crystal & symmetry & system & method & hole mass (harmonic mean over directions) [m_e] \\
\hline
C6H11AuCl2S3 & P212121 & +1% uniaxial strain along [001] & r²SCAN+D3(BJ)-ATM & 4.926 \\
triclinic HgGe2O5 & P-1 & - & r²SCAN+rVV10 & 2.924 \\
titanite-type CaGe2O5 & C2/c & at 16 GPa & MVS & 2.657 \\
KBrF2 & R-3m & - & MGGAC & 2.574 \\